Calculated properties

## NaH2N (space group #113)
RPA@r2SCAN results
ΔH_f: -0.4 eV/atom
expt.: NaH2N (Fddd): formation enthalpy -123.8 kJ/mol (298.15 K)